{"compound": "YAgSnS3", "space_group": "Pnma", "method": "HSE06", "calculated energy gap [eV]": 1.89}
{"compound": "Zr2Au3Al4", "space_group": "Cmce", "method": "r2SCAN", "number of electrons in occupied 4d states per Zr atom": 3.2, "occupied Zr 4d band centre relative to E_F [eV]": -1.84, "number of electrons in occupied 5d states per Au atom": 9.5, "occupied Au 5d band centre relative to E_F [eV]": -5.91, "number of electrons in occupied 3p states per Al atom": 2.4, "occupied Al 3p band centre relative to E_F [eV]": -3.74}
{"compound": "trigonal CsHgNbCl6", "space_group": "P312", "method": "r²SCAN+rVV10", "shortest Nb–Cl bond length [Å]": 2.37, "shortest Hg–Cl bond length [Å]": 3.29, "shortest Cs–Cl bond length [Å]": 3.43}
{"compound": "orthorhombic ScMgAg", "space_group": "Pnma", "method": "r2SCAN", "reflectivity at 450 nm [%]": 49, "reflectivity at 550 nm [%]": 58, "reflectivity at 633 nm [%]": 67, "reflectivity at 650 nm [%]": 68}